Simulation summary

When substitutional Si on the Al site (Si_Al) in GaAlB2As4 [Amm2] (1/4 substitution) is calculated with DFT (r2SCAN), the length of lattice vector a is 3.690 Å, the cell length b is 7.318 Å, the c-axis length is 10.64 Å, the avg. dopant–NN distance (4 neighbors) is 2.353 Å and the lattice volume change on a per-atom basis is -0.468 %. When substitutional Ge on the Al site (Ge_Al) in Mg6ZnAl [P-6m2] (1/6 substitution) is calculated with DFT (r2SCAN), the length of lattice vector a is 6.144 Å, the c-axis length is 4.911 Å, the avg. dopant–NN distance (12 neighbors) is 3.040 Å and the lattice volume change on a per-atom basis is -0.311 %. We ran DFT (r2SCAN) on substitutional Br on the S site (Br_S) in ordered MgS0.25Te0.75 [Pmn21] (1/4 substitution) and found that its length of lattice vector a is 8.949 Å, its cell length b is 7.722 Å, its c-axis length is 7.261 Å, its avg. dopant–NN distance (4 neighbors) is 2.776 Å and its lattice volume change on a per-atom basis is 2.385 %. We ran DFT (r2SCAN) on substitutional Be on the Ge site (Be_Ge) in MgGeP2 [I-42d] (1/8 substitution) and found that its length of lattice vector a is 5.727 Å, its avg. dopant–NN distance (4 neighbors) is 2.185 Å and its lattice volume change on a per-atom basis is -1.427 %.